At the r2SCAN level, CaSiAs2S6 (P-1, #2) (without spin polarization) shows a ΔEf of -0.74 eV atom⁻¹.
At the HSE06 level, ZrSnF8 (P4_2/m, #84) shows a calculated electronic band gap of 7.70 eV.
According to HSE06, Rb3AsTeSeS2 (Pnma, #62) has a calculated electronic band gap of 2.53 eV.
According to r2SCAN, Nb2InSn (C2/m, #12) has a magnetic moment per atom of 0.00 μB/atom.
At the r2SCAN+rVV10 level, ordered Hg0.25Cd0.75S (P-43m, #215) shows a magnetic moment per atom of 0.00 μB/atom.
At the r2SCAN+rVV10 level, HfNb2O7 (C2/c) shows a density ρ of 6.52 g/cm³, an energy relative to competing phases of 16 meV/atom and a cohesive energy per atom of 7.21 eV atom⁻¹.
According to r2SCAN+U+rVV10, MnGeTeO6 (P6_322, #182) has a density ρ of 5.63 g/cm³ and an energy relative to competing phases of 38 meV/atom.
At the r2SCAN+U level, BaLaMnF7 (Pc) shows a V/N of 14.6 Å^3/atom.
At the PBEsol+DMFT at 600 K level, CrTiMoO6 (P2_1/c, #14) shows a magnetic-ion contribution to the states at the poorer edge of that gap of 67 %.
At the r2SCAN+U level, Mg11V5O16 (R-3m) shows a density ρ of 4.23 g/cm³ and an energy relative to competing phases of 2 meV/atom.
At the r2SCAN+U level, RbMnO2 (I-42d, #122) shows a shear modulus of 16 GPa and an elastic modulus of 43 GPa.
According to r2SCAN, Ca3Zn2O5 (Pmn2_1, #31) has a ΔEf of -2.56 eV atom⁻¹.
At the PBEsol+DMFT at 600 K with a fixed double counting level, Chevrel-phase TbMo6S8 (remark: 4f levels left out) shows a magnetic-ion character at the poorer band edge in DMFT, set to 0 if gapless or if a wide band determines the gap of 0.00 %.
According to r2SCAN, Na7In2IO10 (C2/m, #12) has a density ρ of 4.54 g/cm³, an energy relative to competing phases of 52 meV/atom and a cohesive energy per atom of 3.68 eV atom⁻¹.
At the r2SCAN level, Mn3P2 (R32, #155) shows a magnetisation μ₀M with spins free to rotate of 0.00 T and an energy of the FM state above the lowest magnetic order (collinear or noncollinear) of 285 meV per magnetic atom.
At the r2SCAN+rVV10 level, AuScTe3 (P2_1/m, #11) shows a density ρ of 7.15 g/cm³, an energy relative to competing phases of 109 meV/atom, a cohesive energy per atom of 3.76 eV atom⁻¹ and a N(EF) of 0.23 per eV per atom.
According to r2SCAN, Rb8Ba6Lu6PdTe7O42 (R-3, #148) has a shear modulus of 91 GPa and an elastic modulus of 223 GPa.
According to r2SCAN+rVV10, NaGaSn7 (P3m1) has a magnetic moment per atom of 0.00 μB/atom.
At the r2SCAN+U level, NiIn2GeO6 (R3, #146) shows a largest site-resolved magnetic moment of 1.70 Bohr magnetons, a magnetic polarization J of 0.00 T and a ferromagnetic stabilization energy relative to the lowest competing magnetic order of -2 meV per magnetic atom.
At the the RPA on formation and cohesion (on r2SCAN's orbitals) level, Zr2(CN2)N2 (P-3m1, #164) (remark: from hcp Zr) shows an ACFDT-RPA formation energy of -1.10 eV atom⁻¹.
According to r2SCAN, SrCu2Sn2Bi4 (Cmmm) has a calculated electronic band gap of 0.00 eV.
According to r2SCAN, Li6TiSi (P4/nmm, #129) has a density ρ of 1.27 g/cm³, an energy relative to competing phases of 115 meV/atom, a cohesive energy per atom of 2.46 eV atom⁻¹ and a N(EF) of 0.46 per eV per atom.
According to r2SCAN+rVV10, MgPNS2 (P2_1/c, #14) has a V/N of 18.0 Å^3/atom.
According to the RPA on the volume (on r2SCAN's orbitals), Si3O4N2H2 (I-42d, #122) has a RPA equilibrium volume of 12.03 Å^3/atom.